According to r²SCAN, YIrZn in Cmcm has an electronic density of states near the Fermi level (within about 0.4 eV) of 0.455 states/eV per atom.

According to LDA, La$_5$PSb$_4$ in I4/mmm, No. 139 has an electronic density of states near the Fermi level (within about 0.4 eV) of 0.194 states/eV per atom.

According to rVV10, palladium nickel selenide (Pd$_3$NiSe$_8$) in C2/m, No. 12 has an electronic density of states near the Fermi level (within about 0.4 eV) of 0.452 states/eV per atom.

According to r²SCAN, a neutral C-on-Ga antisite (next to 6 Ga and 6 Mo) in VMo3Ga2C2 in P3m1 (32-atom cell) has an electronic density of states near the Fermi level (within about 0.4 eV) of 0.540 states/eV per atom.

According to r²SCAN, Si substituting for Ni (Si$_{Ni}$) (site 1 of 2) in trilayer nickelate La$_4$Ni$_3$O$_8$ (1 in 6) has an electronic density of states near the Fermi level (within about 0.4 eV) of 0.093 states/eV per atom, a spin polarisation of the electronic states near the Fermi level of -0.11 %, a net spin magnetisation per cell of 5.435 Bohr magnetons and a maximum spin magnetic moment on a single atom of 1.292 Bohr magnetons.

According to HSE06, neutral Ni on the Pt site (Ni$_{Pt}$) (next to 12 Pt) in Pt-Ni compound Pt$_3$Ni in P$\bar{6}$m2, No. 187 (36-atom cell) has an electronic density of states near the Fermi level (within about 0.4 eV) of 0.478 states/eV per atom, a spin polarisation of the electronic states near the Fermi level of -14.20 %, a net spin magnetisation per cell of 19.28 Bohr magnetons and a maximum spin magnetic moment on a single atom of 1.364 Bohr magnetons.

At the r²SCAN level, neutral Ta on the Zr site (Ta$_{Zr}$) (site 1 of 2) in a sheet of zirconium tantalum tin selenide (Zr$_2$TaSnSe$_8$) (36-atom cell) shows an electronic density of states near the Fermi level (within about 0.4 eV) of 0.209 states/eV per atom.

At the HSE06 level, Mn substituting for Ir (Mn$_{Ir}$) in Ta-Mo-Ir compound TaMoIr$_2$ in P4/mmm, No. 123 (1 in 16) shows an electronic density of states near the Fermi level (within about 0.4 eV) of 0.529 states/eV per atom, a spin polarisation of the electronic states near the Fermi level of -5.04 %, a net spin magnetisation per cell of 3.811 Bohr magnetons and a maximum spin magnetic moment on a single atom of 4.078 Bohr magnetons.

According to LDA, the Au-In compound Au$_5$In in R32, No. 155 (remark: doubtful) has an electronic density of states near the Fermi level (within about 0.4 eV) of 0.333 states/eV per atom.

According to r²SCAN, a neutral Ag vacancy in Ag2MnSbSe4 in Pmn21 (32-atom cell) has an electronic density of states near the Fermi level (within about 0.4 eV) of 0.206 states/eV per atom, a spin polarisation of the electronic states near the Fermi level of 8.00 %, a net spin magnetisation per cell of 17.11 Bohr magnetons and a maximum spin magnetic moment on a single atom of 4.330 Bohr magnetons.

At the LDA level, MnFe4Al3 in P4/mmm shows an electronic density of states near the Fermi level (within about 0.4 eV) of 1.231 states/eV per atom, a spin polarisation of the electronic states near the Fermi level of 10.26 % and a maximum spin magnetic moment on a single atom of 1.513 Bohr magnetons.

According to r²SCAN, face-centered cubic Zr has an electronic density of states near the Fermi level (within about 0.4 eV) of 1.400 states/eV per atom.

At the BEEF-vdW level, tin bismuth telluride (Sn$_4$BiTe$_5$) in I4/m, No. 87 shows an electronic density of states near the Fermi level (within about 0.4 eV) of 0.435 states/eV per atom.

At the MS-B86bl level, Rb substituting for Ba (Rb$_{Ba}$) in Ba$_2$PdO$_2$F$_2$ in I4/mmm, No. 139 (1 in 10) shows an electronic density of states near the Fermi level (within about 0.4 eV) of 0.439 states/eV per atom.

According to PBEsol, vanadium palladium nickel germanide (VPd$_4$Ni$_3$Ge$_4$) in P$\bar{4}$m2, No. 115 has an electronic density of states near the Fermi level (within about 0.4 eV) of 0.524 states/eV per atom, a spin polarisation of the electronic states near the Fermi level of -6.57 % and a maximum spin magnetic moment on a single atom of 1.138 Bohr magnetons.

At the optB86b-vdW level, a neutral Mo_i center in WTiMo2Se8 in Pmm2, no. 25 (supercell size: 24 atoms) (remark: doubtful: the average over energy may be far from the value at the Fermi level itself, and can even change the other way) shows an electronic density of states near the Fermi level (within about 0.4 eV) of 0.125 states/eV per atom.

At the HSE06 level, Y substituting for Zr (Y$_{Zr}$) in Zr-Ir-In compound ZrIr$_2$In in P4/mmm, No. 123 (1 in 8) shows an electronic density of states near the Fermi level (within about 0.4 eV) of 0.266 states/eV per atom.

According to r²SCAN, neutral Pt on the Co site (Pt$_{Co}$) in Fe-Co-Pt compound FeCoPt$_2$ in Cm, No. 8 (36-atom cell) (remark: doubtful: this method may have relaxed the cell to another structure than the given one) has an electronic density of states near the Fermi level (within about 0.4 eV) of 0.585 states/eV per atom, a spin polarisation of the electronic states near the Fermi level of -50.12 %, a net spin magnetisation per cell of 51.61 Bohr magnetons and a maximum spin magnetic moment on a single atom of 3.331 Bohr magnetons.

According to rev-vdW-DF2, Sn substituting for Zn in Mg4Au2Zn in R-3m (1 in 7) has an electronic density of states near the Fermi level (within about 0.4 eV) of 0.312 states/eV per atom.

According to r2SCAN+SOC, hafnium zirconium tantalum nitride (HfZr$_2$TaN$_4$) in P$\bar{6}$m2, No. 187 has an electronic density of states near the Fermi level (within about 0.4 eV) of 0.311 states/eV per atom.

At the optB88-vdW level, a neutral Ag vacancy defect (v$_{Ag}$) (site 1 of 2) in Au-Ag-Al compound Au$_4$Ag$_3$Al in P4/mmm, No. 123 (32-atom cell) shows an electronic density of states near the Fermi level (within about 0.4 eV) of 0.287 states/eV per atom.

According to r²SCAN, a neutral La vacancy defect (v$_{La}$) in lanthanum palladium indium silicide (La$_2$Pd$_4$InSi$_3$) in P$\bar{4}$m2, No. 115 (30-atom cell) has an electronic density of states near the Fermi level (within about 0.4 eV) of 0.517 states/eV per atom.

According to PBEsol, a neutral Pt vacancy defect (v$_{Pt}$) (site 4 of 4) in Mn-Pt-Sn compound Mn$_2$Pt$_9$Sn in P4/mmm, No. 123 (24-atom cell) has an electronic density of states near the Fermi level (within about 0.4 eV) of 0.705 states/eV per atom, a spin polarisation of the electronic states near the Fermi level of 28.80 %, a net spin magnetisation per cell of 16.47 Bohr magnetons and a maximum spin magnetic moment on a single atom of 3.783 Bohr magnetons.

According to r²SCAN, the Ca-Cu-Au compound Ca$_2$CuAu in Cmmm, No. 65 has an electronic density of states near the Fermi level (within about 0.4 eV) of 0.622 states/eV per atom, a VRH shear modulus G of 21.55 GPa, a Young's modulus (Voigt–Reuss–Hill average) of 56.23 GPa, an isotropic Poisson ratio (VRH) of 0.305, a longitudinal sound speed in the polycrystalline material of 3.515 km/s and a speed of sound (shear waves, polycrystal) of 1.863 km/s.